| compound | symmetry | system | theory | remark | result |
|---|---|---|---|---|---|
| silver sulfide (AgS) | C2/c | - | PET-MAD-S 1.6 (machine-learned potential) | - | bulk modulus 43 GPa |
| intermetallic Zr₃Ni₄Zn₂ | C2/m | - | r2SCAN+rVV10 | - | density of states within about 0.2 eV of the Fermi level 0.657 states/eV per atom |
| VPt₂SSe₅ | P3m1 | at the lattice parameters of TaPt₂SSe₅ | BEEF-vdW | doubtful: it relaxed to a cell whose proportions differ from the given one's by over 8% | density of states within about 0.2 eV of the Fermi level 0.382 states/eV per atom; spin polarisation near the Fermi level 55.18 %; largest spin moment on one atom 1.337 μB |
| GeBi₂Te₄ | R3̄m | R3̄m ordering, 20% unlike pairs | rev-vdW-DF2 | - | volume 32.6 Å³ per atom |